Simulation summary

Compound	Symmetry	Method	B0 [GPa]
Gd2GeO5	P21/c	r2SCAN	114
SiB2O5	P212121	r2SCAN	119